the wet-etch step in which aqueous OH⁻ breaks the Si-O bond of the SiO2 cluster model SiF3-OSiH3 (3 further explicit waters, etchant at 1 mol/L, associative path) was studied in ωB97M-V/SMD//B3LYP-D4 (remark: this method missed its lab check), where its gas-phase electronic term ΔE‡_gas of the Gibbs energy of activation at 25 °C equals 57.1 kJ/mol, its contribution of implicit solvation to the free energy of activation at 25 °C equals 3.6 kJ/mol, its ZPE part of the Gibbs barrier (25 °C) equals -5.3 kJ/mol, its thermal enthalpy contribution to ΔG‡ at 25 °C equals -7.5 kJ/mol and its −TΔS‡ at 25 °C equals 18.1 kJ/mol.
Within r2SCAN+rVV10 on rev-vdW-DF2 geometries, an ordered monolayer of the aminosilane C12H29NSi (O-H* + R-SiMe2(NMe2) → O-SiMe2R* + HNMe2, R = octyl) on hydroxylated α-Al2O3(0001) slab with 15.3 bridging OH per nm² of surface (3.41 molecules per nm², 2 per cell) (remark: not checked against measurements) is found to have a ΔE_rxn per molecule (vs uncoated surface + gas, negative if favourable) of -0.02 eV.